Computed values

Ru$_{2}$Br$_{3}$Cl$_{3}$ (Pm, No. 6) by r²SCAN+rVV10 → volume 24 A^3/atom
NaNbO(SeO3)2 (Cmc21) by r²SCAN+rVV10 → average Bader volume of Na 9.1 Å³, average Bader volume of Nb 9.0 Å³, average Bader volume of Se 13.5 Å³, average Bader volume of O 15.1 Å³
C$_{6}$H$_{6}$AgNO$_{3}$S (P2$_{1}$/c, No. 14) by r²SCAN+rVV10 → ΔE$_{f}$ -0.3 eV per atom
TiCoIn intermetallic (P$\bar{6}$2m, No. 189) by r2SCAN → μ$_{0M}$ 0.034 T, spin polarization at the Fermi level 9 %